compound & case & method & remark & adsorption energy for molecular (undissociated) adsorption, negative if favorable [eV] \\
\hline
a-SiO2 with an OH site density of 4.1 sites/nm² & MoO2Cl2 adsorbed on a full inhibitor layer of (diethylamino)trimethylsilane (bound by SiMe3(NEt2) + H* → SiC3H9* + C4H11N; 2.8 per nm²), less one molecule per cell,, 1.45 nm² cell & HSE06-D3(BJ)//r²SCAN+rVV10 & not checked against measurements; one patch of a glass that a learned potential made; the slab has a lower form & -0.63 \\
a-Si3N4 slab terminated by NH2 (4.3 nm⁻²) and NH (4.3 nm⁻²) & (cyclopentadienyl)trimethoxohafnium adsorbed on a full inhibitor layer of acetic acid (bound by AcOH + NH2* → C2H3O2* + NH3; 4.3 per nm²), less one molecule per cell,, 1.16 nm² cell & optB88-vdW//r²SCAN+rVV10 & not checked against measurements; one patch of a glass that a learned potential made; the slab has a lower form & -1.24 \\
bare tungsten(110) & tetrakis(dimethylamido)hafnium adsorbed on a full inhibitor layer of pyridine (bound by pyridine → C5H4N* + ½ H2; 4.7 per nm²), 1.48 nm² cell & r²SCAN+rVV10 & not checked against measurements & -0.69 \\